NiFe, (110) film, about 9 Å thick ({100} on the underlying cubic axes), with Mn for the outermost Fe | PW91 | density of states within about 0.2 eV of the Fermi level 0.807 states/eV per atom | largest spin moment on one atom 3.792 μB